compound, system, method, remark, "ΔEB(Zn 1s, initial state) with respect to the pristine-film Zn average [eV]", initial-state Zn 1s core-level shift (CLS) from the same atom's binding energy in the pristine structure [eV]
amorphous Ga-Zn oxide (Ga:Zn = 1:1), "Zn atom (bonded to 5 O; 3.57 Å from the defect) at an O vacancy holding one H (charge -1; as H on metal; the missing O was bonded to 1 Ga and 2 Zn; nearest metals Zn at 1.5 Å, Zn at 2.1 Å, Ga at 2.7 Å, Ga at 2.9 Å and Ga at 3.4 Å)", r2SCAN, "not checked against measurements; a learned potential made the glass; metals trap two of the electrons; without the cell's charged background, about 0.2 eV higher per unit of positive charge; with the core hole its sign may differ", -0.12, 0.01
amorphous In-Ga-Zn oxide (In:Ga:Zn = 1:3:6), "Zn atom (bonded to 5 O; 3.13 Å from the defect) at interstitial H (charge -1; as H on metal; nearest metals In at 1.8 Å, Zn at 1.9 Å, Zn at 2.5 Å, Zn at 3.0 Å and Zn at 3.0 Å)", r2SCAN, "not checked against measurements; a learned potential made the glass; usually not the lowest form at this charge; without the cell's charged background, about 0.2 eV higher per unit of positive charge; with the core hole its sign may differ", -0.07, 0.03